Calculated properties

NaLiIrCl₆ [P-31c, #163]
functional: r²SCAN
asymmetry parameter η of the Cl EFG tensor: 0.21
Cl NQCC (absolute value): 41.1 MHz
highest-frequency Cl NQR line: 20.7 MHz

CeMn₃Cr₄O₁₂ [Im-3, #204]
functional: r2SCAN+U
asymmetry parameter η of the Cr EFG tensor: 0.00
Cr NQCC (absolute value): 2.77 MHz
highest-frequency Cr NQR line: 1.38 MHz
EFG tensor eigenvalue V<sub>zz</sub> for O: -5.88 ×10²¹ V/m²
asymmetry parameter η of the O EFG tensor: 0.03
O NQCC (absolute value): 3.64 MHz

YCo4Au3O12 [Im-3]
functional: r2SCAN+U
asymmetry parameter η of the O EFG tensor: 0.19
O NQCC (absolute value): 8.20 MHz
highest-frequency O NQR line: 2.44 MHz

normal spinel magnesium orthostannate [No. 227]
functional: r²SCAN
asymmetry parameter η of the O EFG tensor: 0.00
O NQCC (absolute value): 5.94 MHz
highest-frequency O NQR line: 1.78 MHz

Na<sub>2</sub>LiInI<sub>4</sub> [No. 63]
functional: r2SCAN+rVV10
asymmetry parameter η of the In EFG tensor: 0.26
In NQCC (absolute value): 34.6 MHz
highest-frequency In NQR line: 5.74 MHz

cuprous phosphate [No. 215]
functional: r²SCAN
asymmetry parameter η of the O EFG tensor: 0.00
O NQCC (absolute value): 5.39 MHz
highest-frequency O NQR line: 1.62 MHz

Sc<sub>2</sub>MgMn [No. 123]
functional: r²SCAN
asymmetry parameter η of the Mn EFG tensor: 0.00
Mn NQCC (absolute value): 5.57 MHz
highest-frequency Mn NQR line: 1.67 MHz

BaGa<sub>2</sub>Sb<sub>2</sub> [No. 166]
functional: r2SCAN+rVV10
asymmetry parameter η of the Sb EFG tensor: 0.00
Sb NQCC (absolute value): 213 MHz
highest-frequency Sb NQR line: 64.0 MHz

Rb<sub>4</sub>MgU<sub>3</sub>O<sub>12</sub> [No. 229]
functional: r²SCAN
asymmetry parameter η of the U EFG tensor: 0.00

ZnZr<sub>4</sub>N<sub>2</sub>S [No. 187]
functional: r²SCAN
asymmetry parameter η of the S EFG tensor: 0.00
S NQCC (absolute value): 6.69 MHz
highest-frequency S NQR line: 3.34 MHz

LaCu<sub>3</sub>Ti<sub>4</sub>O<sub>12</sub> [No. 204]
functional: r2SCAN+U
asymmetry parameter η of the Ti EFG tensor: 0.00
Ti NQCC (absolute value): 4.87 MHz
highest-frequency Ti NQR line: 1.04 MHz
EFG tensor eigenvalue V<sub>zz</sub> for O: -2.72 ×10²¹ V/m²
asymmetry parameter η of the O EFG tensor: 0.64
O NQCC (absolute value): 1.69 MHz

BaCo<sub>4</sub>Sn<sub>12</sub> [No. 204]
functional: r²SCAN
asymmetry parameter η of the Sn EFG tensor: 0.85